According to DFT-PBEsol, a neutral Ni vacancy in Sc4Pd2NiZn (R-3m) (32-atom cell) has a density of states within about 0.4 eV of the Fermi level of 0.778 states/eV per atom.